Q: What does r2SCAN molecular dynamics give for one impact of a neutral 50 eV Ar atom on clean MgO(100) surface (incident along the normal, aimed at a point 0.1 Å from the highest Mg atom, on a line that passes 0.10 Å from Mg at the top and 0.09 Å from O 2.1 Å below the top, slab at 0 K) (remark: one trajectory, not a mean)?
A: The largest depth attained by Ar along the inward normal from the uppermost host atom (negative above it) is -0.60 angstrom, the closest-approach distance r_min of the projectile to any magnesium atom is 1.35 angstrom, the closest-approach distance r_min of the projectile to any oxygen atom is 2.21 angstrom, the energy of the most energetic Mg recoil in the target is 29.97 eV and the energy of the most energetic O recoil in the target is 25.93 eV.

Q: What does r2SCAN molecular dynamics give for one impact of a neutral 35 eV Ar atom on rearranged form of amorphous Si3N4 with NH2 and NH (incident along the normal, on a line that passes 1.12 Å from N 4.2 Å below the top and 0.41 Å from Si 5.2 Å below the top, slab at 0 K) (remark: one trajectory, not a mean; a learned potential made the glass)?
A: The largest depth attained by Ar along the inward normal from the uppermost host atom (negative above it) is 4.33 angstrom, the closest-approach distance r_min of the projectile to any hydrogen atom is 1.81 angstrom, the closest-approach distance r_min of the projectile to any nitrogen atom is 1.75 angstrom, the closest-approach distance r_min of the projectile to any silicon atom is 1.62 angstrom, the energy of the most energetic Si recoil in the target is 3.89 eV and the energy of the most energetic N recoil in the target is 6.99 eV.

Task: estimate the r2SCAN molecular dynamics result for one impact of a neutral 25 eV Ar atom on hydroxylated monoclinic HfO2(001), with 7.6 bridging OH per nm², after adding 7.6 HF per nm² (incident along the normal, aimed at a point 0.1 Å from the highest Hf atom, on a line that passes 0.70 Å from F at the top and 1.99 Å from H at the top, slab at 0 K) (remark: one trajectory, not a mean).
Answer: largest depth attained by Ar along the inward normal from the uppermost host atom (negative above it) -0.11 angstrom, closest-approach distance r_min of the projectile to any fluorine atom 1.61 angstrom, closest-approach distance r_min of the projectile to any hydrogen atom 2.04 angstrom, closest-approach distance r_min of the projectile to any hafnium atom 2.15 angstrom and closest-approach distance r_min of the projectile to any oxygen atom 2.03 angstrom

Q: What does r2SCAN molecular dynamics give for one impact of a neutral 25 eV Ar atom on clean Al(100) (launched straight down at a 0 K slab, toward a spot 0.1 Å from the highest Al atom, on a line 0.10 Å from a top Al and 1.90 Å from another Al 2.1 Å below the top) (remark: one trajectory, not a mean)?
A: The largest depth attained by Ar along the inward normal from the uppermost host atom (negative above it) is -0.41 angstrom, the closest-approach distance r_min of the projectile to any aluminum atom is 1.51 angstrom and the energy of the most energetic Al recoil in the target is 18.41 eV.